Q: What does DFT-r2SCAN give for Sr2Cu [Pnnm]?
A: The mass density is 3.280 g/cc, the mean nearest-neighbour (NN) spacing is 3.087 Å, the cell parameter a is 7.209 Å, the b is 7.540 Å, the lattice parameter c is 4.448 Å and the mean Cu-site bond distance (CN = 6) is 3.097 Å.

Task: estimate the DFT-r2SCAN result for MnAlPb [Pnma].
Answer: mass density 7.712 g/cc, mean nearest-neighbour (NN) spacing 2.719 Å, cell parameter a 6.940 Å, b 3.075 Å, lattice parameter c 11.67 Å and mean Pb-site bond distance (CN = 14) 3.360 Å

Task: estimate the DFT-r2SCAN result for LuSc2S4 [C2/m].
Answer: mass density 4.449 g/cc, mean nearest-neighbour (NN) spacing 2.577 Å, cell parameter a 12.50 Å, b 3.724 Å, lattice parameter c 6.417 Å and β angle of the conventional unit cell 100.7 °

Task: estimate the DFT-r2SCAN result for SrLaNb₂O₆ [I-42m].
Answer: mass density 6.414 g/cc, mean nearest-neighbour (NN) spacing 2.156 Å, cell parameter a 5.673 Å, lattice parameter c 8.179 Å and mean Nb-site bond distance (CN = 6) 2.040 Å

Q: What does DFT-r2SCAN give for ordered Rb₀.₅Na₀.₅ZnSb [P-3m1]?
A: The mass density is 4.541 g/cc, the mean nearest-neighbour (NN) spacing is 2.929 Å, the cell parameter a is 4.513 Å, the lattice parameter c is 10.01 Å and the mean Sb-site bond distance (CN = 3) is 2.612 Å.

Task: estimate the DFT-r2SCAN result for B₂PSb [I-42d].
Answer: mass density 4.991 g/cc, mean nearest-neighbour (NN) spacing 2.050 Å, cell parameter a 4.901 Å, lattice parameter c 9.662 Å and mean Sb-site bond distance (CN = 4) 2.265 Å

Task: estimate the DFT-r2SCAN result for periclase (MgO) (+2.4% equibiaxial strain in (110)).
Answer: mass density 3.487 g/cc, mean nearest-neighbour (NN) spacing 2.114 Å, distance from magnesium to the closest atom in its first coordination shell 2.114 Å, longest Mg bond length in the first coordination shell 2.148 Å and strain component in the direction normal to (110) -0.830 %
Experiment gives unstrained MgO (magnesia, Fm-3m) a density of 3.58 g/cm³.

Q: What does DFT-HSE06 give for BeZn₃Se₂STe [Cm]?
A: The mass density is 4.918 g/cc, the mean nearest-neighbour (NN) spacing is 2.314 Å, the cell parameter a is 7.932 Å, the b is 7.927 Å, the lattice parameter c is 5.615 Å and the β angle of the conventional unit cell is 90.54 °.

Task: estimate the DFT-PBEsol result for Nb₂Ni₃Pt [C2].
Answer: mass density 11.47 g/cc, mean nearest-neighbour (NN) spacing 2.620 Å, cell parameter a 4.600 Å, b 8.031 Å, lattice parameter c 4.589 Å and β angle of the conventional unit cell 107.9 °

Task: estimate the DFT-r2SCAN result for PbCrF₆ [R-3m].
Answer: mass density 6.058 g/cc, mean nearest-neighbour (NN) spacing 1.931 Å, cell parameter a 7.167 Å, lattice parameter c 6.898 Å and mean Pb-site bond distance (CN = 12) 2.725 Å

Q: What does DFT-r2SCAN give for Sr₂LaCu [P4mm]?
A: The mass density is 4.183 g/cc, the mean nearest-neighbour (NN) spacing is 3.333 Å, the cell parameter a is 3.810 Å, the lattice parameter c is 10.33 Å and the average first-shell bond length around the Sr site is 4.003 Å.

Task: estimate the DFT-r2SCAN result for Ag₂AlSn [P4/mmm].
Answer: mass density 7.883 g/cc, mean nearest-neighbour (NN) spacing 2.955 Å, cell parameter a 4.179 Å, lattice parameter c 4.360 Å and mean Al-site bond distance (CN = 12) 2.998 Å

Q: What does DFT-HSE06 give for K₂Pt₃Se₄ [Fmmm]?
A: The mass density is 6.683 g/cc, the mean nearest-neighbour (NN) spacing is 2.720 Å, the cell parameter a is 6.550 Å, the b is 11.32 Å, the lattice parameter c is 13.12 Å and the mean K-site bond distance (CN = 15) is 3.759 Å.

Q: What does DFT-HSE06 give for ordered Mg₀.₄Zn₀.₆S₀.₆Se₀.₄ [Cm]?
A: The mass density is 3.717 g/cc, the mean nearest-neighbour (NN) spacing is 2.399 Å, the cell parameter a is 13.27 Å, the b is 3.966 Å, the lattice parameter c is 9.776 Å and the β angle of the conventional unit cell is 119.9 °.

Task: estimate the DFT-r2SCAN result for AlAgCu₄ [F-43m].
Answer: mass density 8.154 g/cc, mean nearest-neighbour (NN) spacing 2.546 Å, cell parameter a 6.818 Å and mean Al-site bond distance (CN = 16) 2.857 Å

Task: estimate the DFT-r2SCAN result for Hf3Pt2 [P-3m1].
Answer: mass density 14.61 g/cc, mean nearest-neighbour (NN) spacing 2.737 Å, cell parameter a 4.507 Å, lattice parameter c 5.982 Å and average first-shell bond length around the Hf site 3.032 Å